Computed values

Calculations on Ca4Ga2N3H (space group P4mm) with r2SCAN+rVV10, from the optical spectrum yield a free-carrier plasma frequency ω_p of 3.58 eV.